compound  space group  system  method  result
monoclinic ordered TiGe0.5Si1.5  P2/c, no. 13  +2% biaxial strain in the (001) plane, other dimensions held  PBEsol  mean nearest-neighbour distance 2.559 Å; shortest Ti nearest-neighbour distance 2.565 Å; largest Ti–ligand distance in the first coordination shell 3.290 Å
orthorhombic Be3CdO4  Amm2, no. 38  on the lattice of Be3CuO4  PBE  mean nearest-neighbour distance 1.632 Å; average distance from the Cd site to its 4 nearest neighbors 2.054 Å
In2Ga2As3P  P3m1  +3% biaxial strain in the (10-10) plane, other dimensions held  PBEsol  mean nearest-neighbour distance 2.527 Å; shortest As nearest-neighbour distance 2.526 Å; largest As–ligand distance in the first coordination shell 2.707 Å
monoclinic As3GaIn2  Cc, no. 9  +4.5% shear strain between [001] and [010]  PBE  mean nearest-neighbour distance 2.554 Å; shortest Ga nearest-neighbour distance 2.489 Å; largest Ga–ligand distance in the first coordination shell 2.537 Å
Ti3Mo3C4Si2  P3m1  on the lattice of Ti3Ta3C4Si2  PBEsol  mean nearest-neighbour distance 2.219 Å; average Mo-site bond length (first coordination sphere) 2.167 Å
trigonal C3Si  P3m1, no. 156  +3.6% shear strain between [0001] and [1-100]  PBEsol  mean nearest-neighbour distance 1.640 Å; shortest Si nearest-neighbour distance 1.776 Å; largest Si–ligand distance in the first coordination shell 1.904 Å
SSeV  -  2D slab  PBEsol  mean nearest-neighbour distance 2.381 Å; thickness between the outermost atoms 3.070 Å; unit-cell edge length a 3.206 Å; average distance from the V site to its 6 nearest neighbors 2.407 Å
trigonal Au2NiPdSn4  P-3m1, no. 164  +2.4% biaxial strain in the (0001) plane, other dimensions held  PBEsol  mean nearest-neighbour distance 2.691 Å; shortest Sn nearest-neighbour distance 2.685 Å; largest Sn–ligand distance in the first coordination shell 2.866 Å